fresnoite (Ba2TiSi2O8), N dopant on an O site, 2b (0.5 0 0.37), allowed μ_i giving the lowest defect E_form by r2SCAN with HSE06 band edges => formation energy at the VBM for charge state +1 1.44 eV, formation energy at the VBM for charge state 0 2.54 eV, formation energy at the VBM for charge state -1 4.70 eV
ordered Mg0.5Zn0.5Se (I-42d), Zn-on-Mg antisite, in the growth regime where the defect forms most readily by r2SCAN+rVV10 with HSE06 band edges => formation energy at the VBM for charge state +2 0.69 eV, formation energy at the VBM for charge state 0 0.00 eV
Ca1 Ge1 O5 Si1 (C2/c), (110) facet, O-terminated, with Ca beneath by r2SCAN meta-GGA => occupied surface-state energy relative to the VBM 1.02 eV, energy of the lowest unoccupied surface state below the CBM 0.19 eV, isotropic surface stress f (tensile positive) 2.7 N/m
In2 S2 Se2 Zn1 (P1), vacant Se site, 1a site (0.92, 0.86, 0.27), most favorable growth conditions for the defect by r2SCAN+rVV10 with HSE06 band edges => defect formation enthalpy with the Fermi energy at midgap 1.52 eV
beta-Si3N4 (P63/m), O on N's site next to interstitial H by HSE06 hybrid DFT => binding energy E_b (positive means attraction) for Fermi energy at the valence band edge -0.86 eV
chalcopyrite cadmium tin diarsenide, C dopant on an As site by r2SCAN+rVV10 with HSE06 band edges => (0/-) defect level above the top of the valence band 0.02 eV, (0/-) defect level below the bottom of the conduction band 0.25 eV
Tb2SiCl2 (P-3m1), Cl vacancy, in the growth that favours it most by r2SCAN+rVV10 with HSE06 band edges => defect formation enthalpy with the Fermi energy at midgap 0.91 eV
Fe4 Mn3 O24 V6 (P-1), (001) facet, terminated by a half layer of O, with Fe beneath by r2SCAN+U => magnetic moment within the atomic spheres of the uppermost Fe atoms 3.77 μ_B, magnetic moment within the atomic spheres of the uppermost Mn atoms 3.99 μ_B
monoclinic zirconium oxide, complex formed by an Y dopant on a Zr site and a vacant O site by HSE06 hybrid DFT => (+/0) defect level above the top of the valence band 3.87 eV, (+/0) defect level below the bottom of the conduction band 1.34 eV, (0/-) defect level above the top of the valence band 4.47 eV, (0/-) defect level below the bottom of the conduction band 0.73 eV
As4 Cd1 Mg1 Sn2 (I-4), (110) facet, CdSnAs2-terminated, with MgSnAs2 beneath, from the bulk band edges by r2SCAN+rVV10 => ionization potential (IP) 5.3 eV
Y3Al5O12 (Ia-3d), Ta migration by the interstitial mechanism, garnet, charge +2, unpaired electrons: 1 by HSE06 hybrid DFT (remark: By the program's test, r2SCAN's top is a crossing of two electronic states, and not a smooth saddle) => 3D migration energy barrier E_m 1.81 eV
ordered GeSe0.5S0.5 (Pmc21) by r2SCAN+rVV10 with HSE06 band edges => n-type doping limit below the CBM 0.62 eV
NiGaCr4Se8 (F-43m), (111) surface, ending in Ga over 4 Se and, on the other side, ending in Cr over Ni by r2SCAN meta-GGA => average surface formation energy 0.65 J/m^2, average of the principal surface stresses (mean of both faces, tension positive) -0.2 N/m
Bi1 In5 (R32) by r2SCAN meta-GGA => atomic volume 28 Å³/atom
BaSi2-type barium digermanide, (101) facet, Ge-terminated, with BaGe3 beneath, from the bulk band edges by r2SCAN meta-GGA => E_vac − E_CBM 3.0 eV
2H-aluminium nitride, complex formed by a S dopant on a N site and a N interstitial by PBE0 (remark: S_N–N_i(+4) has rearranged away from the named sites; S_N–N_i(+4) may not be converged; the host may rearrange around S_N–N_i(+2)) => (4+/2+) defect level above the top of the valence band 1.04 eV
O6 Os1 Sr2 Y1 (P21/c), (010) facet, O-terminated, with O and Sr beneath by r2SCAN meta-GGA => magnetic moment within the atomic spheres of the uppermost Os atoms 1.15 μ_B
cristobalite-type BAsO4 (I-4), interstitial As by r2SCAN with HSE06 band edges => (5+/3+) defect level above the top of the valence band 0.18 eV, (5+/3+) defect level below the bottom of the conduction band 6.68 eV, (3+/+) defect level above the top of the valence band 2.32 eV, (3+/+) defect level below the bottom of the conduction band 4.54 eV, (+/0) defect level above the top of the valence band 3.41 eV, (+/0) defect level below the bottom of the conduction band 3.45 eV
Ba1 F2 Mn1 O4 P1 (P21/c), (001) facet, O-terminated, with O (out of BaPO), F, BaP (out of BaPO) and O beneath by r2SCAN+U => surface energy per unit area 0.7 J/m^2
Sc2In4O9 (P-3c1), N on O's site, site 12g at 0.04 0.36 0.92, in the growth that favours it most by r2SCAN with HSE06 band edges (remark: further charges may be stable) => defect formation enthalpy with the Fermi energy at midgap 3.05 eV
Bi2 O6 Sr1 (P-31m), Bi-on-Sr antisite by r2SCAN with HSE06 band edges (remark: further charges may be stable) => (+/0) defect level above the top of the valence band 2.72 eV, (+/0) defect level below the bottom of the conduction band 0.05 eV
barium rhenium hydride (P63/mmc), (10-12) facet, H-terminated, with 2 H and 2 H beneath, from the bulk band edges by r2SCAN meta-GGA => E_vac − E_CBM 2.6 eV
(Ag0.2335Cu0.7665)2ZnSnS4 (I-42m), configurationally random alloy by r2SCAN meta-GGA => mixing enthalpy ΔH_mix 5.7 meV per atom, enthalpic interaction parameter 0.128 eV per shared site, volumetric mass density 4.66 g cm⁻³, deviation from Vegard's law, (V − V_Vegard)/V_Vegard -0.2 %
As1 Cu1 Mg1 (P4/nmm), (101) facet, Mg-terminated, with Cu beneath, from the bulk band edges by HSE06 hybrid DFT => E_vac − E_CBM 2.7 eV
4H-SiC (P63mc), S on C's site next to Ti on Si's site by r2SCAN meta-GGA => (2+/+) defect level above the top of the valence band 1.59 eV, (+/0) defect level above the top of the valence band 2.24 eV
Ba4 In2 Se5 Te2 (P4/mbm), K dopant on a Ba site, Wyckoff position 4e at (0, 0, 0.29) by DD-RSH-CAM (remark: further charges may be stable) => (0/-) defect level above the top of the valence band 0.45 eV, (0/-) defect level below the bottom of the conduction band 2.62 eV
Ag2MgSiSe3S (Cm), S vacancy, in the growth that favours it most by r2SCAN with HSE06 band edges => defect formation enthalpy with the Fermi energy at midgap 1.59 eV
Cu2 Mg1 S3 Se1 Si1 (Cm), Al dopant on a Mg site, in the growth regime where the defect forms most readily by r2SCAN with HSE06 band edges => formation energy at the VBM for charge state +1 -0.06 eV, formation energy at the VBM for charge state 0 2.16 eV, formation energy at the VBM for charge state -1 4.60 eV
ordered Cd0.75Zn0.25Te (P-43m), Te-on-Zn antisite by HSE06 hybrid DFT => (2+/+) defect level above the top of the valence band 0.24 eV, (2+/+) defect level below the bottom of the conduction band 1.47 eV, (+/0) defect level above the top of the valence band 0.42 eV, (+/0) defect level below the bottom of the conduction band 1.29 eV, (0/-) defect level above the top of the valence band 1.47 eV, (0/-) defect level below the bottom of the conduction band 0.24 eV
As2 Ca1 Ni2 (I4/mmm), (101) facet, terminated by a half layer of Ca, with Ni beneath by r2SCAN meta-GGA => change in distance of the outermost Ca atoms from the slab midplane on relaxation -0.33 Å
Ba2 Ir3 Pd1 Sb4 (P-4m2), (001) facet, terminated by a half layer of Ba, with Ir beneath by r2SCAN meta-GGA => vacuum work function 2.0 eV
AgZnPO4 (P21/c), Zn vacancy, in the growth that favours it most by r2SCAN with HSE06 band edges (remark: further charges may be stable) => formation energy at the VBM for charge state -1 3.55 eV, formation energy at the VBM for charge state -2 5.87 eV